Task: estimate the HSE06 on r2SCAN geometries result for a Zn atom (neighbours O at 1.93, 2.03 and 2.32 Å; H at 1.62 Å; nearest metal Zn at 2.79 Å; 1.62 Å from the defect) at interstitial H (charge -1; as H on metal; nearest metals Zn at 1.6 Å, Zn at 1.8 Å, Ga at 2.5 Å, Zn at 3.1 Å and Zn at 3.3 Å) in amorphous oxide with a metal composition of In:Ga:Zn = 1:3:6 (remark: such values missed their lab check; a learned potential made the glass; usually not the lowest form at this charge).
Answer: nuclear quadrupole coupling constant C_Q of ⁶⁷Zn 32.1 MHz and quadrupolar asymmetry 0.70

Task: estimate the r2SCAN with semicore states result for a Zn atom (bonded to 5 O at 1.98 to 2.10 Å) in non-crystalline In-Zn oxide of metal composition In:Zn = 5:1 (pristine, quenched model 5) (remark: such values missed their lab check; a learned potential made the glass).
Answer: nuclear quadrupole coupling constant C_Q of ⁶⁷Zn 14.8 MHz

Q: What does LAK on r2SCAN geometries give for a Zn atom (bonded to 4 O at 1.91 to 2.06 Å) (the lower in coupling of 2 such) in amorphous In-Zn oxide (In:Zn = 2:1) (defect-free, quenched sample 5) (remark: such values missed their lab check; a learned potential made the glass)?
A: The nuclear quadrupole coupling constant C_Q of ⁶⁷Zn is -22.6 MHz.

Task: estimate the LAK on r2SCAN geometries result for a Zn atom (neighbours O at 1.95, 1.96, 1.97 and 2.00 Å; nearest metal In at 3.02 Å; 2.5 Å from the defect) at interstitial H (charge +1; as a hydroxyl; nearest metals Zn at 2.5 Å, In at 2.6 Å, In at 2.6 Å, In at 3.3 Å and Zn at 3.4 Å) in amorphous oxide with a metal composition of In:Ga:Zn = 4:1:1 (remark: such values missed their lab check; a learned potential made the glass).
Answer: nuclear quadrupole coupling constant C_Q of ⁶⁷Zn 15.0 MHz and quadrupolar asymmetry 0.65

Task: estimate the HSE06 on r2SCAN geometries result for a Zn atom (bonded to 4 O; 2.45 Å from the defect) at interstitial H (charge -1; as a hydroxyl; nearest metals Zn at 2.3 Å, Zn at 2.3 Å, Zn at 2.4 Å, Zn at 2.4 Å and Zn at 2.5 Å) in non-crystalline Ga-Zn oxide of metal composition Ga:Zn = 1:5 (remark: such values missed their lab check; a learned potential made the glass; it may ionize in a larger cell; metals trap two of the electrons, and in HSE06 such forms are almost never as stable as charge +1; includes a lasting rearrangement of the glass).
Answer: nuclear quadrupole coupling constant C_Q of ⁶⁷Zn 11.6 MHz

Q: What does HSE06 on r2SCAN geometries give for a Zn atom (bonded to 4 O; 2.52 Å from the defect) at interstitial H (charge +1; as a hydroxyl; nearest metals Zn at 2.2 Å, Zn at 2.3 Å, Zn at 2.4 Å, Zn at 2.5 Å and Zn at 2.6 Å) in non-crystalline In-Zn oxide of metal composition In:Zn = 1:5 (remark: such values missed their lab check; a learned potential made the glass; the sign means little, as η is near 1)?
A: The nuclear quadrupole coupling constant C_Q of ⁶⁷Zn is -11.5 MHz.

Q: What does LAK on r2SCAN geometries give for a Zn atom (bonded to 4 O; 3.50 Å from the defect) at an O vacancy (charge +2; the missing O was bonded to 1 In and 2 Zn; nearest metals Zn at 2.2 Å, In at 2.2 Å, Zn at 2.2 Å, Zn at 2.5 Å and Zn at 2.8 Å) in non-crystalline In-Zn oxide of metal composition In:Zn = 1:3 (remark: such values missed their lab check; a learned potential made the glass)?
A: The nuclear quadrupole coupling constant C_Q of ⁶⁷Zn is 21.7 MHz.

Q: What does LAK on r2SCAN geometries give for a Zn atom (bonded to 4 O at 1.95 to 2.04 Å) in amorphous oxide with a metal composition of In:Ga:Zn = 2:3:1 (pristine, quenched model 8) (remark: such values missed their lab check; a learned potential made the glass)?
A: The nuclear quadrupole coupling constant C_Q of ⁶⁷Zn is -20.0 MHz.

Q: What does HSE06 on r2SCAN geometries give for a Zn atom (bonded to 4 O; 3.48 Å from the defect) at interstitial H (charge -1; as a hydroxyl; nearest metals Ga at 2.4 Å, In at 2.7 Å, Ga at 3.0 Å, Ga at 3.3 Å and Ga at 3.4 Å) in amorphous oxide with a metal composition of In:Ga:Zn = 1:4:1 (remark: such values missed their lab check; a learned potential made the glass; metals trap two of the electrons, and in HSE06 such forms are almost never as stable as charge +1; includes a lasting rearrangement of the glass)?
A: The nuclear quadrupole coupling constant C_Q of ⁶⁷Zn is -30.4 MHz.

Q: What does r2SCAN meta-GGA give for a Zn atom (bonded to 4 O; 2.42 Å from the defect) at an O vacancy (charge +2; the missing O was bonded to 2 Ga and 2 Zn; nearest metals Ga at 2.1 Å, Zn at 2.2 Å, Zn at 2.4 Å, Ga at 2.4 Å and Zn at 3.2 Å) in amorphous oxide with a metal composition of In:Ga:Zn = 2:1:3 (remark: such values missed their lab check; a learned potential made the glass)?
A: The nuclear quadrupole coupling constant C_Q of ⁶⁷Zn is -21.4 MHz and the quadrupolar asymmetry is 0.18.

Task: estimate the LAK on r2SCAN geometries result for a Zn atom (bonded to 4 O; 3.73 Å from the defect) at interstitial H (charge +1; as a hydroxyl; nearest metals Zn at 2.3 Å, Zn at 2.5 Å, Zn at 2.5 Å, In at 2.6 Å and Zn at 2.7 Å) in amorphous In-Zn oxide (In:Zn = 1:2) (remark: such values missed their lab check; a learned potential made the glass).
Answer: nuclear quadrupole coupling constant C_Q of ⁶⁷Zn 15.0 MHz

Task: estimate the r2SCAN with semicore states result for a Zn atom (bonded to 4 O at 1.92 to 2.06 Å) in non-crystalline Ga-Zn oxide of metal composition Ga:Zn = 5:1 (pristine, quenched model 3) (remark: such values missed their lab check; a learned potential made the glass).
Answer: nuclear quadrupole coupling constant C_Q of ⁶⁷Zn -13.7 MHz

Q: What does r2SCAN meta-GGA give for a Zn atom (bonded to 4 O; 3.82 Å from the defect) at interstitial H (charge -1; as H on metal; nearest metals Ga at 1.5 Å, Ga at 3.3 Å, Zn at 3.3 Å, Ga at 3.3 Å and Ga at 3.4 Å) in non-crystalline Ga-Zn oxide of metal composition Ga:Zn = 2:1 (remark: such values missed their lab check; a learned potential made the glass; usually not the lowest form at this charge; includes a lasting rearrangement of the glass; the sign means little, as η is near 1)?
A: The nuclear quadrupole coupling constant C_Q of ⁶⁷Zn is 9.3 MHz and the quadrupolar asymmetry is 0.91.

Q: What does r2SCAN meta-GGA give for a Zn atom (bonded to 5 O; 3.23 Å from the defect) at an O vacancy (charge 0; the missing O was bonded to 1 In, 1 Ga and 1 Zn; nearest metals Ga at 1.6 Å, Zn at 1.8 Å, In at 2.5 Å, Zn at 3.2 Å and Ga at 3.3 Å) in amorphous oxide with a metal composition of In:Ga:Zn = 1:2:1 (remark: such values missed their lab check; a learned potential made the glass)?
A: The nuclear quadrupole coupling constant C_Q of ⁶⁷Zn is 21.6 MHz and the quadrupolar asymmetry is 0.55.

Q: What does r2SCAN meta-GGA give for a Zn atom (bonded to 5 O; 3.73 Å from the defect) at interstitial H (charge -1; as H on metal; nearest metals Ga at 1.6 Å, Zn at 1.8 Å, Ga at 2.9 Å, Ga at 3.2 Å and In at 3.4 Å) in amorphous oxide with a metal composition of In:Ga:Zn = 3:2:1 (remark: such values missed their lab check; a learned potential made the glass; usually not the lowest form at this charge)?
A: The nuclear quadrupole coupling constant C_Q of ⁶⁷Zn is 22.2 MHz and the quadrupolar asymmetry is 0.46.

Task: estimate the r2SCAN with semicore states result for a Zn atom (bonded to 4 O at 1.89 to 2.05 Å) in amorphous In-Ga-Zn oxide (In:Ga:Zn = 2:1:2) (defect-free, quenched sample 6) (remark: such values missed their lab check; a learned potential made the glass).
Answer: nuclear quadrupole coupling constant C_Q of ⁶⁷Zn -26.9 MHz

Task: estimate the r2SCAN meta-GGA result for a Zn atom (bonded to 4 O; 2.66 Å from the defect) at interstitial H (charge -1; as a hydroxyl; nearest metals In at 2.5 Å, Zn at 2.7 Å, Zn at 2.7 Å, In at 3.6 Å and Ga at 3.6 Å) in low-density a-InGaZnO4 (ρ = 4.75 g/cm³) (remark: such values missed their lab check; a learned potential made the glass; metals trap two of the electrons, and in HSE06 such forms are almost never as stable as charge +1).
Answer: nuclear quadrupole coupling constant C_Q of ⁶⁷Zn 12.5 MHz and quadrupolar asymmetry 0.21

Q: What does HSE06 on r2SCAN geometries give for a Zn atom (bonded to 5 O; 3.71 Å from the defect) at interstitial H (charge +1; as a hydroxyl; nearest metals Zn at 2.4 Å, Zn at 2.5 Å, Zn at 2.5 Å, In at 2.6 Å and In at 2.7 Å) in amorphous oxide with a metal composition of In:Ga:Zn = 5:1:3 (remark: such values missed their lab check; a learned potential made the glass; the structure isn't a minimum in HSE06; includes a lasting rearrangement of the glass)?
A: The nuclear quadrupole coupling constant C_Q of ⁶⁷Zn is 17.8 MHz.

Q: What does HSE06 on r2SCAN geometries give for a Zn atom (bonded to 4 O; 3.64 Å from the defect) at an O vacancy (charge +2; the missing O was bonded to 2 In, 1 Ga and 1 Zn; nearest metals In at 2.0 Å, Ga at 2.1 Å, In at 2.6 Å, Zn at 2.8 Å and Zn at 3.2 Å) in amorphous oxide with a metal composition of In:Ga:Zn = 3:1:2 (remark: such values missed their lab check; a learned potential made the glass; includes a lasting rearrangement of the glass; the sign means little, as η is near 1)?
A: The nuclear quadrupole coupling constant C_Q of ⁶⁷Zn is -28.0 MHz.

Q: What does HSE06 on r2SCAN geometries give for a Zn atom (bonded to 4 O; 3.78 Å from the defect) at an O vacancy (charge +2; the missing O was bonded to 2 In and 1 Ga; nearest metals Ga at 1.8 Å, In at 2.4 Å, In at 2.6 Å, Zn at 3.2 Å and In at 3.5 Å) in amorphous oxide with a metal composition of In:Ga:Zn = 5:1:6 (remark: such values missed their lab check; a learned potential made the glass)?
A: The nuclear quadrupole coupling constant C_Q of ⁶⁷Zn is -19.8 MHz.

Q: What does LAK on r2SCAN geometries give for a Zn atom (bonded to 4 O; 3.35 Å from the defect) at interstitial H (charge +1; as a hydroxyl; nearest metals In at 2.7 Å, In at 2.8 Å, Zn at 2.9 Å, Zn at 2.9 Å and Ga at 3.1 Å) in amorphous oxide with a metal composition of In:Ga:Zn = 1:1:2 (remark: such values missed their lab check; a learned potential made the glass)?
A: The nuclear quadrupole coupling constant C_Q of ⁶⁷Zn is -18.0 MHz.

Q: What does r2SCAN meta-GGA give for a Zn atom (bonded to 5 O; to 4 O without the defect; 2.71 Å from the defect) at interstitial H (charge +1; as a hydroxyl; nearest metals Ga at 2.4 Å, Zn at 2.5 Å, Zn at 2.5 Å, Zn at 2.7 Å and Zn at 2.7 Å) in non-crystalline Ga-Zn oxide of metal composition Ga:Zn = 1:2 (remark: such values missed their lab check; a learned potential made the glass; includes a lasting rearrangement of the glass; the sign means little, as η is near 1)?
A: The nuclear quadrupole coupling constant C_Q of ⁶⁷Zn is -11.9 MHz and the quadrupolar asymmetry is 0.98.

Q: What does r2SCAN with semicore states give for a Zn atom (bonded to 5 O at 1.95 to 2.26 Å) in amorphous In-Ga-Zn oxide (In:Ga:Zn = 1:3:2) (defect-free, quenched sample 6) (remark: such values missed their lab check; a learned potential made the glass)?
A: The nuclear quadrupole coupling constant C_Q of ⁶⁷Zn is 21.4 MHz.

Q: What does LAK on r2SCAN geometries give for a Zn atom (bonded to 4 O at 1.89 to 2.35 Å) in amorphous In-Ga-Zn oxide (In:Ga:Zn = 1:1:4) (defect-free, quenched sample 6) (remark: such values missed their lab check; a learned potential made the glass)?
A: The nuclear quadrupole coupling constant C_Q of ⁶⁷Zn is 35.3 MHz.